DFT results

Q: What does GGA-PBEsol give for diffusion of interstitial K in HfO2 (Pca21) (path: the lowest for long-range travel along one line, charge +1) (remark: a rival form or path lies close; not checked against measurements)?
A: The activation volume for migration (positive when the barrier increases with pressure) is 2.5 Å³, the ∂Em/∂ε_biax in the (001) plane, tensile strain positive is 61 meV/% and the dE_m/dε (uniaxial stress ∥ [100], tensile ε > 0) is 45 meV/%.

Q: What does r2SCAN meta-GGA give for V_Rh-mediated Cu_Rh diffusion in Rh (Fm-3m) (path: the lowest for long-range travel) (remark: a rival form or path lies close; the same calculation in PBEsol missed its lab check)?
A: The activation volume for migration (positive when the barrier increases with pressure) is 2.1 Å³, the lowest slope of migration energy vs. tensile biaxial strain in the (111) plane among hop orientations is -70 meV/%, the dE_m/dε for in-plane biaxial strain, (111) plane (ε > 0 in tension, max. over orientations) is -47 meV/%, the (∂Em/∂ε)_min over orientations, uniaxial stress along [100], tension positive is -106 meV/% and the largest (most positive) strain coefficient of the migration energy among orientations, under uniaxial tension along [100] is 32 meV/%.

Task: estimate the HSE06 hybrid DFT result for V_P-mediated N_P diffusion in zinc-blende InP (F-43m) (path: the lowest for long-range travel, charge +1) (remark: a rival form or path lies close; the same calculation in r2SCAN missed its lab check).
Answer: activation volume for migration (positive when the barrier increases with pressure) 11.2 Å³, lowest slope of migration energy vs. tensile biaxial strain in the (001) plane among hop orientations -65 meV/%, dE_m/dε for in-plane biaxial strain, (001) plane (ε > 0 in tension, max. over orientations) -12 meV/%, (∂Em/∂ε)_min over orientations, uniaxial stress along [110], tension positive -104 meV/% and largest (most positive) strain coefficient of the migration energy among orientations, under uniaxial tension along [110] 47 meV/%

Q: What does GGA-PBEsol give for Li migration by the interstitial mechanism in C (Fd-3m) (path: the lowest for long-range travel, charge +1) (remark: the same calculation in r2SCAN missed its lab check)?
A: The activation volume for migration (positive when the barrier increases with pressure) is 1.3 Å³, the ∂Em/∂ε_biax in the (001) plane, tensile strain positive is -62 meV/%, the (∂Em/∂ε)_min over orientations, uniaxial stress along [110], tension positive is -93 meV/% and the largest (most positive) strain coefficient of the migration energy among orientations, under uniaxial tension along [110] is 31 meV/%.

Q: What does RPBE give for V_Ru-mediated Sn_Ru diffusion in hcp Ru (P63/mmc) (path: the lowest for long-range travel) (remark: a rival form or path lies close; the same calculation in PBEsol missed its lab check)?
A: The activation volume for migration (positive when the barrier increases with pressure) is 3.0 Å³, the ∂Em/∂ε_biax in the (001) plane, tensile strain positive is -64 meV/%, the (∂Em/∂ε)_min over orientations, uniaxial stress along [100], tension positive is -62 meV/% and the largest (most positive) strain coefficient of the migration energy among orientations, under uniaxial tension along [100] is 52 meV/%.

Q: What does r2SCAN meta-GGA give for N migration by the vacancy mechanism in monoclinic ZrO2 (P21/c) (path: the lowest for long-range travel within one plane, on O's site, paired with a vacancy of O, charge +1) (remark: a rival form or path lies close; not checked against measurements)?
A: The activation volume for migration (positive when the barrier increases with pressure) is -3.4 Å³, the ∂Em/∂ε_biax in the (001) plane, tensile strain positive is -42 meV/% and the dE_m/dε (uniaxial stress ∥ [100], tensile ε > 0) is 8 meV/%.

Task: estimate the GGA-PBEsol result for diffusion of interstitial C in HfO4Zr (Pc) (an ordered alloy, path: the lowest for long-range travel along one line, charge -2) (remark: a rival form or path lies close; not checked against measurements).
Answer: activation volume for migration (positive when the barrier increases with pressure) -2.6 Å³, ∂Em/∂ε_biax in the (001) plane, tensile strain positive -36 meV/% and dE_m/dε (uniaxial stress ∥ [100], tensile ε > 0) -24 meV/%

Task: estimate the HSE06 hybrid DFT result for diffusion of interstitial Pt in diamond cubic Si (path: the lowest for long-range travel, charge 0) (remark: an unconfirmed saddle; the same calculation in r2SCAN missed its lab check).
Answer: activation volume for migration (positive when the barrier increases with pressure) -5.0 Å³, lowest slope of migration energy vs. tensile biaxial strain in the (001) plane among hop orientations 33 meV/%, dE_m/dε for in-plane biaxial strain, (001) plane (ε > 0 in tension, max. over orientations) 49 meV/%, (∂Em/∂ε)_min over orientations, uniaxial stress along [110], tension positive 4 meV/% and largest (most positive) strain coefficient of the migration energy among orientations, under uniaxial tension along [110] 42 meV/%